First-principles data

We ran DFT-r2SCAN on RuAl2 (I4/mmm, tetragonal) (+2.25% [001] uniaxial strain, lateral dimensions fixed) and found that its energy relative to the unstrained cell is 5.962 meV/atom and its uniaxial stress, positive in tension is 5.968 GPa. We ran GFN1-xTB (tight binding) on 4H-silicon carbide (P6_3mc, hexagonal) (-1.5% (10-10) biaxial strain) and found that its energy relative to the unstrained cell is 7.386 meV/atom and its mean in-plane stress, positive in tension is -7.095 GPa. We ran DFT-PBEsol on K2NiF4-type Rb2MgF4 (I4/mmm) (+3% uniaxial strain along [100], other dimensions held) and found that its energy relative to the unstrained cell is 3.513 meV/atom and its uniaxial stress, positive in tension is 2.215 GPa. We ran PET-OMAD-S (machine-learned potential) on wurtzite indium antimonide (-4.5% (0001) biaxial strain) and found that its energy relative to the unstrained cell is 39.45 meV/atom and its mean in-plane stress, positive in tension is -4.264 GPa. When rock-salt cadmium sulfide (under biaxial strain of +1% in the (110) plane, other dimensions fixed) is calculated with MACE-MPA-0 (machine-learned potential), the energy relative to the unstrained cell is 2.054 meV/atom and the mean in-plane stress, positive in tension is 1.540 GPa. We ran DFT-PBEsol on Sr3Ca5As4 (C2, monoclinic) ([010], [001] shear strain component = +1.12%) and found that its energy relative to the unstrained cell is 0.216 meV/atom and its shear stress is 0.216 GPa. When Hg2SeTe (R3m, rhombohedral) (+1.5% (11-20) biaxial strain) is calculated with Stillinger-Weber (force field), the energy relative to the unstrained cell is 2.985 meV/atom and the mean in-plane stress, positive in tension is 1.024 GPa. We ran DFT-PBEsol on Cd5S3Se2 (I-4m2) (+2% uniaxial strain along [001], other dimensions held) and found that its energy relative to the unstrained cell is 2.214 meV/atom and its uniaxial stress, positive in tension is 1.354 GPa. When Ca2ZnCd3Ga2Al2 (C2, monoclinic) ([001], [010] shear strain component = +2.25%) is calculated with SevenNet-0 (machine-learned potential), the energy relative to the unstrained cell is 0.407 meV/atom and the shear stress is 0.264 GPa. We ran DFT-r2SCAN on chalcopyrite silver aluminum selenide (ε_[100] = -2%, uniaxial) and found that its energy relative to the unstrained cell is 1.089 meV/atom and its uniaxial stress, positive in tension is -0.693 GPa. We ran PET-OMAD-S (machine-learned potential) on thortveitite-type yttrium disilicate (-0.75% (100) biaxial strain) and found that its energy relative to the unstrained cell is 0.852 meV/atom and its mean in-plane stress, positive in tension is -1.386 GPa. When In3GaSbAs3 (Amm2) (+2.4% biaxial strain in the (100) plane) is calculated with DFT-HSE06, the energy relative to the unstrained cell is 14.27 meV/atom and the mean in-plane stress, positive in tension is 2.496 GPa. We ran PET-OMat-S+D3(BJ) (machine-learned potential) on germanium ditelluride (Fdd2, orthorhombic) (under biaxial strain of +3% in the (001) plane, other dimensions fixed) and found that its energy relative to the unstrained cell is 6.892 meV/atom and its mean in-plane stress, positive in tension is 0.978 GPa. We ran DFT-PBEsol on Cd2Hg2SeS2Te (Pm, monoclinic) (ε_[010] = +2%, uniaxial) and found that its energy relative to the unstrained cell is 1.495 meV/atom and its uniaxial stress, positive in tension is 0.854 GPa. We ran PET-OMAD-S (machine-learned potential) on AlGa3P2Sb2 (C2, monoclinic) (-1% (100) biaxial strain) and found that its energy relative to the unstrained cell is 1.428 meV/atom and its mean in-plane stress, positive in tension is -0.963 GPa. When Ni2GeO4 (Fd-3m) (+2% biaxial strain in the (001) plane) is calculated with PET-OMat-S (machine-learned potential), the energy relative to the unstrained cell is 6.603 meV/atom and the mean in-plane stress, positive in tension is 5.028 GPa. We ran MACE-MPA-0 (machine-learned potential) on SrNi2As2 (I4/mmm, tetragonal) (under biaxial strain of +3% in the (100) plane, other dimensions fixed) and found that its energy relative to the unstrained cell is 13.32 meV/atom and its mean in-plane stress, positive in tension is 3.622 GPa. When rock-salt zinc oxide (Fm-3m, cubic) (ε_[001] = -0.75%, uniaxial) is calculated with SCAN+rVV10, the energy relative to the unstrained cell is 0.234 meV/atom and the uniaxial stress, positive in tension is -0.980 GPa. We ran Tersoff (force field) on Ge5Si3 (Pm, monoclinic) (+1.2% (001) biaxial strain) and found that its energy relative to the unstrained cell is 3.509 meV/atom and its mean in-plane stress, positive in tension is 2.129 GPa. We ran AM05 on copper zinc silicon sulfide (Pmn2_1, orthorhombic) (ε_[001] = +2.25%, uniaxial) and found that its energy relative to the unstrained cell is 3.918 meV/atom and its uniaxial stress, positive in tension is 3.111 GPa. We ran DFT-r2SCAN on Sr4NiPtCu2P4 (Imm2, orthorhombic) (+1% (001) biaxial strain) and found that its energy relative to the unstrained cell is 1.873 meV/atom and its mean in-plane stress, positive in tension is 1.528 GPa. We ran rigid-ion Morse (force field) on SrCu2O2 (I4_1/amd, tetragonal) (ε_[001] = +2%, uniaxial) (remark: doubtful: it relaxed to a cell whose proportions differ from the given one's by over 8%) and found that its energy relative to the unstrained cell is 2.620 meV/atom and its uniaxial stress, positive in tension is 2.998 GPa. We ran rVV10 on InGeSbSe4 (R3m) (+6.75% shear strain between [11-20] and [0001]) and found that its energy relative to the unstrained cell is 5.827 meV/atom and its shear stress is 1.035 GPa. We ran DFT-r2SCAN on Ag2Sc2S3Se (C2, monoclinic) (+1% (001) biaxial strain) and found that its energy relative to the unstrained cell is 0.684 meV/atom and its mean in-plane stress, positive in tension is 0.445 GPa.